Simulation summary

NaTbO₂ (I4₁/amd, No. 141) by DFT (r2SCAN) => rms displacement along one axis at 298 K (Na) 0.132 Å, rms displacement along one axis at 298 K (Tb) 0.066 Å, rms displacement along one axis at 298 K (O) 0.079 Å
Ba₄O₃ (P4̄3m, No. 215) by r2SCAN+rVV10 => rms displacement along one axis at 298 K (Ba) 0.130 Å, rms displacement along one axis at 298 K (O) 0.148 Å
GaGeSe (R-3m) by r2SCAN+rVV10 => rms displacement along one axis at 298 K (Ga) 0.110 Å, rms displacement along one axis at 298 K (Ge) 0.109 Å, rms displacement along one axis at 298 K (Se) 0.108 Å
wurtzite aluminium antimonide by r2SCAN+rVV10 => rms displacement along one axis at 298 K (Al) 0.105 Å, rms displacement along one axis at 298 K (Sb) 0.098 Å
BaP3 (C2/m) by r2SCAN+rVV10 => rms displacement along one axis at 298 K (Ba) 0.104 Å, rms displacement along one axis at 298 K (P) 0.101 Å
V₂O₂(CN₂) (P3̄m1, No. 164) by DFT (r2SCAN) => rms displacement along one axis at 298 K (V) 0.064 Å, rms displacement along one axis at 298 K (C) 0.078 Å, rms displacement along one axis at 298 K (O) 0.070 Å, rms displacement along one axis at 298 K (N) 0.090 Å
ZnMnAl₄Se₈ (P4̄, No. 81) by r2SCAN+rVV10 => rms displacement along one axis at 298 K (Zn) 0.114 Å, rms displacement along one axis at 298 K (Mn) 0.116 Å, rms displacement along one axis at 298 K (Al) 0.102 Å, rms displacement along one axis at 298 K (Se) 0.103 Å
FeCoP (Pnma, No. 62) by DFT (r2SCAN) => rms displacement along one axis at 298 K (Fe) 0.067 Å, rms displacement along one axis at 298 K (Co) 0.057 Å, rms displacement along one axis at 298 K (P) 0.060 Å